We ran hybrid DFT (HSE06) on Zn(OH)2·H2O (P31c) and found that its calculated band gap is 5.39 eV.
When Hg$_{3}$O$_{6}$V$_{2}$ (#2) is calculated with DFT (r2SCAN), the theoretical density is 7.68 g/cm³, the energy above the convex hull of competing phases is 3 meV/atom and the cohesive energy of the solid is 4.24 eV per atom.